{"compound": "ThCu2Sb2", "space_group": "No. 164", "method": "r2SCAN", "DOS within ~0.2 eV of E_F [states/eV per atom]": 0.095}